| formula | symmetry | theory | E_rel (chalcopyrite) [meV atom⁻¹] |
|---|---|---|---|
| MgTiN₂ | R3̄m | r²SCAN | 123 |